Computed values

wurtzite AlN (space group P63mc), O on N's site next to Zr on Al's site, charge 0, spin 1, about Cs symmetry, nucleus: Al with 1 O at 1.82 Å and 3 N at 1.85 to 1.88 Å, 3.21 Å from the atom with the most spin, mean of 2 alike by HSE06 (remark: the ground state is unsure) => aluminum-27 nuclear quadrupole coupling eQV_zz/h 9.13 MHz, EFG asymmetry parameter η 0.54, atomic spin population (Voronoi partitioning) 0.009 electrons, net s-electron spin within the atom's projector augmented-wave sphere 0.001 electrons, integrated p spin density inside the atomic PAW sphere 0.002 electrons, N_d↑ − N_d↓ in the atom's PAW sphere 0.001 electrons